compound, space group, theory, volume per atom [Å^3/atom]
As₄GaSb₃, #160, PBEsol, 30.4
Al₂Mo, #65, r2SCAN, 15.0